Computed values

Calculations on Ni4CoAu2In3 in Pm, #6 with DFT-HSE06 yield an E_form of 0.0 eV per atom.
Calculations on Cd2SnSiP4 in I-4 with DFT-PBEsol yield an E_form of -0.2 eV per atom.
With DFT-r2SCAN, we obtain for Co3Ge4 in C2/m, #12 an E_form of 0.0 eV per atom.
With DFT-r2SCAN, we obtain for ordered BaGaSn0.5Ge0.5Sb3 in Pm, #6 an E_form of -0.4 eV per atom.